compound & symmetry & case & method & γ_surf [J m⁻²] \\
\hline
Br2Cl4Cs2Sn(100) surface & I4/mmm & 7.5-Å-thick slab & DFT-PBEsol & 0.1 \\